Simulation summary

When Sb at the Σ11 symmetric tilt grain boundary of bcc Mo with boundary plane (332) and tilt axis [1-10] (preferred segregation site, areal solute density 1/0.93 nm⁻²) is calculated with r2SCAN meta-GGA, the d_min(Sb-Mo) at the Sb solute is 2.76 angstrom, the Sb solute charge from Bader analysis is -0.43 e and the Voronoi volume of the Sb solute is 18.6 Å3.